Calculated properties

hematite (Fe<sub>2</sub>O<sub>3</sub>), +4.5% biaxial strain in the (0001) plane | DFT (PBE) (remark: doubtful: the run may have ended in a false, metastable or unconverged electronic or spin state) | electron effective mass 3.77 m_0
Pt3CoGeSi3 [Pm] | WC (remark: doubtful: it includes the strain energy of another functional's geometry) | ΔE<sub>f</sub> -0.6 eV atom⁻¹